formula, symmetry, system, theory, minimum pair distance r_min around Mo sites [Å]
β′-MoO3, -, -, rVV10, 1.757
MoAs2, C2/m, starting from the C2 structure, DFT-PBEsol, 2.561
MoAg, P21/m, -, DFT-PBEsol, 2.565